| formula | symmetry | case | method | remark | energy of substitution [eV] |
|---|---|---|---|---|---|
| Hf5Ge3 | P63/mcm | Pb at the Hf position (8-fold site), 1/20 substitution | vdW-DF | doubtful: it includes the strain energy of another functional's geometry | 3.34 |
| Ag4YMg6 | P-6m2 | Au at the Mg position (4-fold site), 1/18 substitution | DFT-HSE06 | - | -0.58 |
| TiHf2Se2Te4 | - | Br at the Te position (next to 3 Hf) in a sheet, 1/12 substitution | PET-OMat-S (machine-learned potential) | - | -0.96 |
| Ba2BiTaO6 | R-3 | Ni substituting for Bi, 1 in 4 | DFT-PBEsol | doubtful | 1.77 |
| W3MoS4Se2Te2 | P3m1 | As substituting for S (site 4 of 4), 1 in 16 | r²SCAN+D3(BJ)-ATM | doubtful: it includes the strain energy of another functional's geometry | 1.70 |
| Zn2Pd9Pt | P4/mmm | Ni at the Pd position (site 1 of 4), 1/36 substitution | DFT-r2SCAN | - | 0.15 |
| Cr3Si-type PtTi3 | - | Nb at the Ti position, 1/24 substitution | PET-OMAD-S (machine-learned potential) | - | 0.23 |
| AlGaIn2Sb4 | P-4m2 | Tl at the In position (site 2 of 3), 1/8 substitution | r²SCAN+D3(BJ) | - | 0.71 |
| Ga5In2As2Sb5 | Imm2 | Se at the As position, 1/4 substitution | DFT-r2SCAN | doubtful | 0.10 |
| Mg2CrRh5B2 | P4/mbm | C substituting for B, 1 in 8 | DFT-PBEsol | not the ground state | 1.91 |
| ordered Cd0.5Zn0.5O | Cm | Sn at the Cd position (site 4 of 4), 1/8 substitution | DFT-PBEsol | - | -0.36 |
| La2ZnO4 | P-1 | Se substituting for O (site 4 of 4), 1 in 16 | r²SCAN+D3(BJ) | - | 2.04 |
| TaVO5 | Pnma | Zn substituting for V, 1 in 4 | DFT-PBEsol | - | 9.87 |
| Mg2NiCu3 | R-3m | Al substituting for Mg, 1 in 8 | DFT-r2SCAN | - | -0.10 |
| Al2K2O3F2 | C2/m | P at the O position (4-fold site), 1/12 substitution | DFT-HSE06 | - | 6.41 |
| BaAs2P | C2/m | S at the P position, 1/8 substitution | DFT-r2SCAN | - | 0.86 |
| Pt5Au | P4/mmm | Al substituting for Pt (site 3 of 3), 1 in 20 | MS0 | doubtful: it includes the strain energy of another functional's geometry | -3.27 |
| Ga2InScO6 | Cm | S at the O position (next to 3 Ga), 1/18 substitution | MACE-MPA-0 (machine-learned potential) | - | 1.96 |
| VTi2WO8 | Cmmm | N at the O position (next to 2 Ti and 1 V), 1/16 substitution | DFT-r2SCAN | not the ground state | 3.30 |
| AlGa3PAs3 | Pmm2 | Zn at the Al position, 1/4 substitution | r²SCAN+SOC | doubtful | 1.14 |
| SnCdPSb | P1 | Pb at the Sn position, 1/10 substitution | DFT-HSE06 | - | 0.60 |
| La6GeTe5 | C2/m | Se at the Te position (site 3 of 3), 1/15 substitution | r²SCAN+SOC | doubtful: it includes the strain energy of another functional's geometry | -0.62 |
| La2RuNi3 | R-3m | Zr substituting for La, 1 in 8 | r²SCAN-L | doubtful: it includes the strain energy of another functional's geometry | 0.00 |
| CdHg6Te7 | Cm | Bi substituting for Te (site 2 of 7), 1 in 21 | DFT-PBEsol | - | 1.22 |
| In8CuAgNi2 | P422 | Co at the Ni position (site 2 of 2), 1/4 substitution | r²SCAN+rVV10 | - | 0.73 |
| In2Na2SiS6 | Cc | Sb at the S position (site 1 of 6), 1/24 substitution | DFT-PBEsol | - | 2.48 |
| stannite copper cadmium germanium selenide | - | Rh at the Cd position, 1/5 substitution | SCAN+rVV10 | doubtful: it includes the strain energy of another functional's geometry | 1.77 |
| NbAu3Te4 | P-43m | Se at the Te position, 1/16 substitution | DFT (LDA) | doubtful: it includes the strain energy of another functional's geometry | -0.26 |
| ordered Hf0.5Ti0.5Te2 | P2/m | Ta at the Hf position, 1/4 substitution | SG4 | doubtful: it includes the strain energy of another functional's geometry | 1.39 |
| 4H-niobium diselenide | - | W at the Nb position (site 3 of 3), 1/12 substitution | HSE06+D3(BJ) | - | 1.13 |
| BiSc2Ba3O9 | P-3m1 | Sr at the Ba position (site 2 of 2), 1/6 substitution | PET-OMat-S (machine-learned potential) | doubtful | 0.03 |
| Pt12InSn3 | P4/mmm | Ni substituting for Pt (site 1 of 5), 1 in 24 | r²SCAN+rVV10 | - | 0.49 |